Computed values

Formula, Symmetry, System, Theory, Remark, Result
"one antimony atom on an unsupported hexagonal BN monolayer with a 21.8° tilt boundary of five- and seven-membered rings, with B-B bonds", -, -, RPBE on r2SCAN+rVV10 geometries, the same calculation in r2SCAN+rVV10 missed its lab check, "binding energy (at its deepest site, against the free atom, positive if bound) 0.08 eV; energy relative to the free atom (at the transition state for passing through) 5.67 eV; energy relative to an adatom on the pristine sheet (at its deepest site) -0.19 eV; energy relative to an adatom on the pristine sheet (at the transition state for passing through) 5.56 eV"
neutral Ca atom interacting with a neutral I atom in vacuum, -, "lowest state found, referenced to the free atoms", scalar-relativistic MP2, not checked against measurements, interaction energy (2 Å apart) 3.149 eV; interaction energy (2.2 Å apart) -0.417 eV; interaction energy (2.4 Å apart) -2.196 eV
Mo(HF)NF2 adsorbed on Mo/N-terminated β-Mo2N(001), -, -, r2SCAN+rVV10//rev-vdW-DF2, the same calculation in rev-vdW-DF2 missed its lab check, "formation energy (against Mo(s), HF(g), NH3(g) and H2(g)) -3.26 eV"
o-hafnia, Pca2_1, "As_i center, atoms exchanged with reservoirs of the pure elements", HSE06, a lower state may be missing; not converged with the cell's size; not checked against measurements, formation energy with Fermi level in mid gap 6.91 eV; most stable charge with Fermi level in mid gap 3 e; formation energy with Fermi level at valence band top (charge +3) -2.20 eV